DFT results

- 5-layer WS2 slab with the stacking sequence AbA-BcB-CaC-AbA-BcB, sites lettered from the bottom, anions in capitals: rev-vdW-DF2 with spin-orbit coupling (remark: not checked against measurements) VBM at Γ relative to the vacuum level above -5.448 eV, fraction of the VBM probability density in layer 1 from the bottom 1 %, fraction of the VBM probability density in layer 2 from the bottom 8 %, fraction of the VBM probability density in layer 3 from the bottom 29 %, fraction of the VBM probability density in layer 4 from the bottom 45 %, fraction of the VBM probability density in layer 5 from the bottom 17 %
- double-layer α-In2Se3 with an AbBcA lower layer (4-fold side down) and a BaCcB upper layer (4-fold side up), at +2% biaxial strain, sites lettered from the bottom, anions in capitals: optB86b-vdW (remark: not checked against measurements) VB edge position relative to E_vac on the upper side -5.213 eV, conduction band minimum relative to the top vacuum level -4.868 eV
- 5-layer stack of WSe2 in AbA BaB CbC BaB AbA stacking, sites lettered from the bottom, anions in capitals: LDA (remark: not checked against measurements) VB edge position relative to E_vac on the upper side -5.089 eV, conduction band minimum relative to the top vacuum level -4.122 eV
- 5-layer stack of MoS2 in AbA BcB CaC BcB CaC stacking, sites lettered from the bottom, anions in capitals: rev-vdW-DF2 with spin-orbit coupling (remark: not checked against measurements) VBM at Γ relative to the vacuum level above -5.556 eV, fraction of the VBM probability density in layer 1 from the bottom 3 %, fraction of the VBM probability density in layer 2 from the bottom 21 %, fraction of the VBM probability density in layer 3 from the bottom 42 %, fraction of the VBM probability density in layer 4 from the bottom 27 %, fraction of the VBM probability density in layer 5 from the bottom 6 %
- a 5-layer stack of BN in Ab Ba Cb Ba Ab stacking, sites lettered from the bottom, anions in capitals: HSE06 on r2SCAN+rVV10 geometries (remark: not checked against measurements) VBM relative to the vacuum level above (at 0.95 of the way from Γ to K) -6.554 eV, fraction of the VBM probability density in layer 1 from the bottom 3 %, fraction of the VBM probability density in layer 2 from the bottom 10 %, fraction of the VBM probability density in layer 3 from the bottom 73 %, fraction of the VBM probability density in layer 4 from the bottom 10 %, fraction of the VBM probability density in layer 5 from the bottom 3 %
- R-type H-MoTe2 homobilayer with AbA BcB registry, under a vertical pressure of 1 GPa, sites lettered from the bottom, anions in capitals: rev-vdW-DF2 with spin-orbit coupling (remark: not checked against measurements) VBM relative to the vacuum level above (at 0.03 of the way from Γ to K) -4.952 eV, fraction of the VBM probability density in layer 1 from the bottom 46 %, fraction of the VBM probability density in layer 2 from the bottom 54 %, CBM at 0.60 of Γ→K vs. vacuum (top surface) -4.069 eV, layer-resolved CBM weight (layer 1, numbered bottom to top) 62 %, layer-resolved CBM weight (layer 2, numbered bottom to top) 38 %
- a parallel bilayer of MoSe2 in AbA BcB stacking, sites lettered from the bottom, anions in capitals: HSE06 on r2SCAN+rVV10 geometries (remark: not checked against measurements) VBM at Γ relative to the vacuum level above -5.603 eV, fraction of the VBM probability density in layer 1 from the bottom 47 %, fraction of the VBM probability density in layer 2 from the bottom 53 %, conduction band minimum at K relative to the top vacuum level -3.850 eV, layer-resolved CBM weight (layer 1, numbered bottom to top) 100 %, layer-resolved CBM weight (layer 2, numbered bottom to top) 0.00 %